Computed values

formula & symmetry & functional & calculated density [g/cm3] & E_hull (compound itself excluded from the hull) [meV atom⁻¹] & cohesive energy of the solid [eV per atom] & DOS at the Fermi level [per eV per atom] \\
\hline
CaTh3N4 & Cmmm & r2SCAN+rVV10 & 9.78 & 30 & 6.78 & 0.29 \\